Calculated properties

* In₄SiS₃ in P2/c, monoclinic: HISS+SOC computed energy gap 0.00 eV
* AlSc₅N₆ in P4/mmm, tetragonal: PBEsol0 computed energy gap 1.63 eV
* ordered Sr₂InHg₃Sn₁.₅Ge₂.₅ in Fmm2, orthorhombic: HSE06 computed energy gap 0.00 eV
* SnPbLi₂S₂Se₂ in P2, monoclinic: TASK computed energy gap 2.80 eV